gas-phase reaction SbMe3 → SbMe2 + Me; a collision-limit estimate on ωB97M(2)//PBE0-D3(BJ) (remark: not checked against measurements); log10(k∞,max/s⁻¹) at 200 °C -9.7; log10(k∞,max/s⁻¹) at 300 °C -4.8; log10(k∞,max/s⁻¹) at 400 °C -1.4
wurtzite Al0.67Sc0.33N doped with Zn on 6.25% of cation sites and charge-compensated by vacancies on 2.08% of the N sites, σ = 0, single SQS configuration, Al29Sc16Zn3N47; r2SCAN+rVV10 (remark: this method missed its lab check); electromechanical coupling coefficient k_t² 21.5 %
TaH2* → TaH* + H* on the Si-terminated TaSi2(10-12) surface; harmonic transition-state theory on RPBE//rev-vdW-DF2 (remark: the surface itself rearranges); log10(k_1/s⁻¹), forward step, T = 200 °C 8.1; log10(k_1/s⁻¹), forward step, T = 300 °C 9.1; log10(k_1/s⁻¹), forward step, T = 400 °C 9.7; log10 k_b (s⁻¹ per site, unit coverages) at 300 °C 10.7
C in an interstitial site at the (111) twin boundary of MnP-structured NiSi, 1.14 nm² per solute atom; RPBE (remark: not checked against measurements; the cut leaves faces that lie above the crystal's plain ones); Rice-Wang embrittlement energy per solute atom, signed negative for embrittlers and positive for cohesion enhancers, solute at its lowest-energy site on either fracture surface -0.76 eV